{"formula": "Sc₂OsAg₂", "sg": "I4/mmm", "xc": "PBEsol", "net magnetic moment [μB/atom]": 0.0}
{"formula": "Ca2NiRhH6", "sg": "Fm-3m", "xc": "phonons alone in r²SCAN, at 300 K", "mean free path of electrons at 300 K in r2SCAN [nm]": 53.1}